First-principles data

Formula & System & Functional & Remark & Result \\
\hline
monoclinic HfO2(001) on amorphous SiO2 & O vacancy with 2 Al in place of 2 Hf beside it (charge +2; 1.2 Å into the monoclinic HfO2 from the interface; nearest its centre are O at 2.2 Å, O at 2.2 Å and O at 2.3 Å) in a stack & PBEsol on HSE06 geometries & atoms' shifts narrowly missed their lab check; one small model of the interface; atoms move off their sites & initial-state Hf 4f binding-energy shift caused by the defect (one atom 4.2 Å from the defect's centre) 0.38 eV \\
HfO$_{2}$-on-germanium system with (001) substrate orientation & Ge dangling bond (backed by two Ge and one O) with added F (charge 0; 0.2 Å into the amorphous HfO2 from the interface; nearest its centre are F at 0.9 Å, Ge at 0.9 Å and O at 2.1 Å) in a stack & PBEsol on HSE06 geometries & atoms' shifts narrowly missed their lab check; one small model of the interface & initial-state Hf 4f binding-energy shift caused by the defect (one atom 4.3 Å from the defect's centre) -0.12 eV; initial-state O 1s binding-energy shift caused by the defect (one atom 4.4 Å from the defect's centre) -0.03 eV; initial-state Ge 2p binding-energy shift caused by the defect (mean over 2 atoms 4.5 Å from the defect's centre) 0.04 eV; initial-state Hf 4f binding-energy shift caused by the defect (one atom 4.5 Å from the defect's centre) 0.00 eV \\